Computed values

- MnFe₂Al [Immm], point defect Ga_{Al}, +0.75% biaxial strain in the (100) plane (cubic {110}), 1 in 8 substituted: GGA-PBEsol net spin moment of the cell 0.032 μB, largest spin moment on one atom 2.131 μB
- TaWS₃Se [P3m1], point defect Nb_{Ta}, doped with 25% niobium: GGA-PBE density of states within about 0.4 eV of the Fermi level 0.350 states/eV per atom
- Pb4SiGe [P4/mmm]: GGA-PBE volume 30.8 Å³ per atom
- Cs4Sb3P3 [Cm]: PET-OMat-S (machine-learned potential) bulk modulus 9 GPa
- Hf₂CN [P4/mmm], point defect S_{N}, doped with 12.5% sulfur: r²SCAN lattice constant a 3.268 Å, lattice constant c 4.605 Å, mean distance from the doped site to its 6 nearest neighbours 2.462 Å, change in volume per atom 2.880 %
- KNa₄Ba [P6̄m2], neutral point defect Na_{K}, 36-atom simulation cell, with respect to the elemental phases: PET-OMAD-S (machine-learned potential) defect formation energy 0.09 eV
- MoSTe [P3m1], P substituting for Te (site 3 of 4), 1 in 12: PBE+D3(BJ) substitution energy 0.36 eV
- ordered BiSbSe₁.₅Te₁.₅ [C2/m], two-dimensional structure, 2-layer stack: r2SCAN+D4 electron affinity 4.56 eV
- InGa₂Al₃P₅N [Cm]: GGA-PBEsol mean distance from P to its 4 nearest neighbours 2.378 Å, mean distance from N to its 4 nearest neighbours 2.068 Å
- GaAl₂PAs₂ [P3m1], neutral point defect V_{As} (next to 4 Al), +1.5% biaxial strain in the (0001) plane of the ordered structure, 24-atom supercell: GGA-PBE (remark: doubtful: the moment doesn't fit the electron count, so bands are partly filled on this k-mesh) net spin moment of the cell 0.776 μB, largest spin moment on one atom 0.040 μB
- Al₂AsBi(112̄0) slab [R3m], 8.4 Å thick film: r²SCAN (remark: doubtful: it includes the strain energy of another functional's geometry) surface energy 0.50 J/m²
- ordered W₀.₅Mo₀.₅O₃ [P4mm]: HSE06@PBE calculated band gap 1.78 eV
- CeHfO₄ [P4/mmm]: GGA-PBE volume 12.2 Å³ per atom
- ZrO₂, (100) surface slab, thickness t ≈ 8 Å: HSE06@PBE calculated smallest direct gap 5.498 eV
- Cd₃S₂Se [P3̄m1]: LDA density of states within about 0.4 eV of the Fermi level 0.278 states/eV per atom
- HfGe2Si3N8 [Pm]: GGA-PBEsol mean electron mass 0.58 electron masses